DFT results

| compound | space group | case | theory | remark | average vibrational quantum for electron capture by a centre of charge 0 [meV] |
|---|---|---|---|---|---|
| zinc-blende GeSi | F-43m | Mn on Ge's site | HSE06 hybrid DFT | unreliable, as a larger cell changes the relaxation energy greatly; this method missed its lab check on levels | 33 |